Computed values

When chlorine on the carbon site in AgBC₄N₄ (space group #215) (dopant: Cl, 6.25%) is calculated with HSE06, the mean distance from the doped site to its nearest neighbour is 1.589 Å and the change in volume per atom is 3.155 %.

When Cl substituting for S (site 1 of 3) in Li3PS4 (space group Pmn21) (1 in 16) is calculated with HSE06 (remark: doubtful: a label or description may not fit the structure that was computed), the mean distance from the doped site to its nearest neighbour is 2.261 Å.

We ran r2SCAN on oxygen on the fluorine site in RbAgPtF₆ (space group #149) (dopant: O, 5.56%) and found that its mean distance from the doped site to its nearest neighbour is 1.890 Å and its change in volume per atom is -4.261 %.

We ran PBEsol on bromine on the fluorine site (site 1 of 2) in In₂ZrF₆ (space group #12) (sublattice concentration 1/18) and found that its mean distance from the doped site to its nearest neighbour is 2.706 Å.

When germanium on the oxygen site in 2H-ScCuO₂ (space group #194) (sublattice concentration 1/16) is calculated with r2SCAN, the mean distance from the doped site to its nearest neighbour is 2.263 Å and the change in volume per atom is 1.200 %.

When N substituting for O in Fr2VOF5 (space group I4mm) (1 in 4) is calculated with r2SCAN (remark: doubtful: the run may have ended in a false, metastable or unconverged electronic or spin state), the mean distance from the doped site to its nearest neighbour is 1.731 Å.

When arsenic on the oxygen site in Ba₂LaRuO₆ (space group #148) (sublattice concentration 1/18) is calculated with r2SCAN (remark: not the ground state), the mean distance from the doped site to its nearest neighbour is 1.870 Å and the change in volume per atom is 5.002 %.

We ran HSE06 on As substituting for N in RuCd2C6N6 (space group P-31m) (16.7% As) and found that its mean distance from the doped site to its nearest neighbour is 1.749 Å and its change in volume per atom is 26.35 %.

When gallium on the aluminum site in La₃Al₂ (space group #127) (dopant: Ga, 12.5%) is calculated with r2SCAN (remark: doubtful: differences from other cells or methods may come from unequal k-meshes, smearings or other settings), the mean distance from the doped site to its nearest neighbour is 2.596 Å.

When fluorine on the oxygen site (1-fold site) in BaH₅O₃Br (space group #129) (sublattice concentration 1/12) is calculated with r²SCAN+D3(BJ), the mean distance from the doped site to its nearest neighbour is 1.667 Å and the change in volume per atom is 7.732 %.

When Cl substituting for F in SrPdF6 (space group R-3m) (1 in 24) is calculated with PBEsol, the mean distance from the doped site to its nearest neighbour is 2.232 Å and the change in volume per atom is 21.80 %.

We ran PBEsol on antimony on the sulfur site (site 3 of 4) in In₄SiS₄ (space group #9) (sublattice concentration 1/16) and found that its mean distance from the doped site to its nearest neighbour is 2.581 Å and its change in volume per atom is 2.439 %.